Formula & Symmetry & Method & Density of states within about 0.4 eV of the Fermi level [states/eV per atom] \\
\hline
WRu$_{3}$O$_{8}$ & R-3 & LDA & 0.594 \\